Calculated properties

Li2Nb3O3 (I4/mmm) was studied in DFT (r2SCAN), where its calculated energy gap equals 0.00 eV.

NdCrS3 (Pnma) was studied in hybrid DFT (HSE06) (remark: 4f levels left out), where its calculated energy gap equals 1.01 eV.

Cu5NiAl6Se12 (Pmm2) was studied in DFT (r2SCAN), where its calculated energy gap equals 0.00 eV.

Al2B (P21/c) was studied in DFT (r2SCAN), where its calculated energy gap equals 0.00 eV.

Within hybrid DFT (HSE06), CdZn4Te5 (I-4) is found to have a calculated energy gap of 2.06 eV.

Within r2SCAN+rVV10, NbVS3 (P321) is found to have a calculated energy gap of 0.34 eV.

Within DFT (r2SCAN), Y2Zn2O5 (Pnma) is found to have a calculated energy gap of 2.65 eV.

SiS (silicon monosulfide) (C2/c) was studied in hybrid DFT (HSE06), where its calculated energy gap equals 1.67 eV.

Within r2SCAN+rVV10, Hf3MoAs6 (Pmc21) is found to have a calculated energy gap of 0.00 eV.

Within r2SCAN+rVV10, Mn5AgAs2 (P2/c) is found to have a calculated energy gap of 0.00 eV.

Within HSE06 with spin-orbit coupling, Sr3PbTe4 (Pm-3m) is found to have a calculated energy gap of 0.65 eV.

Within hybrid DFT (HSE06), PO (phosphorus monoxide) (P-1) is found to have a calculated energy gap of 1.40 eV.

Within DFT (r2SCAN), PtIn2 (Fm-3m) is found to have a calculated energy gap of 0.00 eV.

ZrRuO4 (I41md) was studied in r2SCANh, where its calculated energy gap equals 1.12 eV.

TiTa2N2 (R-3m) was studied in DFT (r2SCAN), where its calculated energy gap equals 0.00 eV.

ZrMoO4 (I41md) was studied in DFT (r2SCAN), where its calculated energy gap equals 0.00 eV.